Computed values

| crystal | symmetry | method | K_HSE06 [GPa] | G_HSE06 [GPa] | Young's modulus E from the HSE06 hybrid functional [GPa] |
|---|---|---|---|---|---|
| WB3P5 | P63mc, hexagonal | DFT-HSE06 | 172 | 146 | 342 |
| zinc rhodium selenide ZnRh2Se4 | Fd-3m, cubic | DFT-HSE06 | 96 | 42 | 110 |
| gallium aluminum oxide GaAlO3 | R32, rhombohedral | DFT-HSE06 | 248 | 129 | 329 |
| potassium palladium carbide K2PdC2 | P-3m1, trigonal | DFT-HSE06 | 35 | 16 | 41 |
| Li2HfF6 (lithium hexafluorohafnate) | P-31m, trigonal | DFT-HSE06 | 60 | 38 | 94 |
| CuGaGeS4 | I-4 | DFT-HSE06 | 47 | 31 | 77 |